Simulation summary

Q: What does r2SCAN give for P substituting for Se (site 1 of 2) in Y5PtSe4 (space group Fmmm) (1 in 12)?
A: The cell length a is 5.743 Å, the b lattice parameter is 5.744 Å, the length of lattice vector c is 29.18 Å, the average distance from the dopant site to its 6 nearest neighbors is 2.830 Å and the atomic volume change ΔΩ/Ω0 is -0.658 %.

Task: estimate the PET-MAD-S 1.6 (machine-learned potential) result for the v_Y× defect in YScSb2 (space group P-3m1) (supercell size: 36 atoms, reference: pure elements).
Answer: formation energy 5.0 eV

Q: What does HSE06 give for the v_N× defect (site 1 of 7) in Ga6AlN7 (space group Cm) (supercell size: 28 atoms, reference: pure elements) (remark: doubtful: it includes the strain energy of another functional's geometry)?
A: The formation energy is 4.1 eV.

Task: estimate the r2SCAN result for the v_I× defect in Cd4AsSe2I (space group I-42m) (supercell size: 32 atoms, reference: pure elements).
Answer: formation energy 3.2 eV

Q: What does MS0 give for In7P6As (space group P1)?
A: The calculated widest gap in the density of states around EF is 0.907 eV and the calculated electronic gap between occupied and empty levels is 0.907 eV.

Q: What does OFR2 give for the (010) surface of ZrTiSi4 (space group P-1) (10.0 Å film) (remark: doubtful: it includes the strain energy of another functional's geometry)?
A: The surface energy γ is 1.7 J/m2.

Q: What does HSE06 give for a (100)-oriented surface of CaSc2Pd2 (space group P4/mbm) (3.9-Å-thick slab) (remark: doubtful: it includes the strain energy of another functional's geometry)?
A: The surface energy γ is 1.2 J/m2.

Q: What does rVV10 give for the Si_S defect (site 3 of 3) in Ta2PdS6 (space group C2/m) (site fraction 1/18)?
A: The ΔE_sub is 2.5 eV.

Q: What does r²SCAN+SOC give for a (010)-oriented surface of Y4CuIn (space group P21/m) (10.4-Å-thick slab) (remark: doubtful: it includes the strain energy of another functional's geometry)?
A: The surface energy γ is 1.2 J/m2.

Q: What does r²SCAN+rVV10 give for Mg2MnIBr5 (space group Cm)?
A: The ρ is 4.144 g/cc, the mean NN distance is 2.684 Å, the cell length a is 6.718 Å, the b lattice parameter is 11.67 Å, the length of lattice vector c is 6.442 Å and the ∠(a, c) of the conventional cell is 90.09 degrees.

Task: estimate the HISS result for a (100)-oriented surface of FePd6Zn5 (space group C2/m) (13.0-Å-thick slab).
Answer: electronic density of states near the Fermi level (within about 0.2 eV) 0.213 states/eV per atom, spin polarisation near the Fermi level 1.42 % and highest spin magnetic moment among all atomic sites 3.640 μB

Q: What does HSE06 give for the (11-20) surface of KBiTe2 (space group R-3m) (9.0 Å film)?
A: The mean NN distance is 3.057 Å, the vertical distance between the film's topmost and bottommost nuclei is 7.214 Å and the minimum interatomic distance is 2.881 Å.

Task: estimate the HSE06 result for the Au_Pt defect in Zr2PtSi2 (space group P4/mbm) (site fraction 1/6).
Answer: ΔE_sub 1.8 eV

Task: estimate the HSEsol result for MgPt2Ga (space group I4/mmm).
Answer: electronic density of states near the Fermi level (within about 0.4 eV) 0.192 states/eV per atom

Q: What does HSE06 give for InAlSe2 (space group C2/c)?
A: The minimum interatomic distance is 2.398 Å.

Task: estimate the r2SCAN result for Sc substituting for Ge in β-Ge3N4 (space group P63/m) (1 in 12).
Answer: cell length a 8.107 Å, length of lattice vector c 3.101 Å, average distance from the dopant site to its 4 nearest neighbors 2.009 Å and atomic volume change ΔΩ/Ω0 3.150 %

Q: What does r²SCAN+rVV10 give for Li substituting for Cu in AgCuIn4 (space group Cccm) (1 in 6)?
A: The ΔE_sub is -0.5 eV.

Q: What does PBEsol give for the v_Pt× defect (site 1 of 3) in Pt5Sn (space group Cmmm) (36-atom simulation cell)?
A: The electronic density of states near the Fermi level (within about 0.4 eV) is 0.747 states/eV per atom.

Q: What does BLYP give for a (100)-oriented surface of Pd2GeSi (space group P21) (9.8-Å-thick slab)?
A: The electronic density of states near the Fermi level (within about 0.2 eV) is 0.314 states/eV per atom.

Task: estimate the GW (G₀W₀@r²SCAN) result for a (111)-oriented surface of Mg8SiSn3 (space group Pm-3m) (11.5-Å-thick slab).
Answer: calculated Eg^dir 0.811 eV

Q: What does r2SCAN give for Ga4Al2N5P (space group Cm)?
A: The calculated widest gap in the density of states around EF is 0.386 eV and the calculated electronic gap between occupied and empty levels is 0.386 eV.

Q: What does r²SCAN+D3(BJ) give for In4Se3S (space group P-3m1)?
A: The calculated widest gap in the density of states around EF is 0.954 eV and the calculated electronic gap between occupied and empty levels is 0.954 eV.

Q: What does LDA give for La4YSe5 (space group I4/m)?
A: The electronic density of states near the Fermi level (within about 0.2 eV) is 0.491 states/eV per atom.

Q: What does PBEsol+DMFT give for Hf4MnFe3 (space group P4/mmm)?
A: The long-time d-shell moment in the paramagnet (maximum over sites) is 0.529 μB and the max. d-shell μ_inst is 1.897 μB.